Compound, System, Method, Zero-point correction to the reaction energy (from the separated reactants to the product) [eV]
otherwise H-saturated Si(001)(2×1) containing rebonded SB steps, "reaction BCl3(g) → BCl2* + Cl* (dissociative adsorption) at two neighbouring rebonded atoms at a step's foot (bare Si and bare Si), 4.73 nm² cell", r²SCAN+rVV10, 0.03